Simulation summary

Compound & Symmetry & Functional & Excess enthalpy over a mechanical mixture of Cm Mo$_{2}$ReS$_{6}$ and Cm W$_{2}$ReS$_{6}$ [meV/atom] \\
\hline
monoclinic ReWMoS$_{6}$ & Cm & PBE+D3(BJ) & -0.852 \\